Computed values

With r²SCAN+rVV10 on rescaled rev-vdW-DF2 geometries, we obtain for a substitutional S atom in the top layer of Ru(0001) (remark: the same calculation in rev-vdW-DF2 missed its lab check on pure metals) a substitution energy (S taken from gaseous H2S minus H2, Ru returned to solid Ru) of -0.68 eV and a segregation energy (from the like site 4.2 Å deep, negative if this site is favored) of -2.71 eV. With rev-vdW-DF2, we obtain for a single Al-for-Si substitution 3.0 Å under the mixed Co–Si termination of CoSi(100) (remark: this method missed its lab check on pure metals; the clean slab may be magnetic) a substitution energy (Al taken from solid Al, Si returned to solid Si) of 0.06 eV.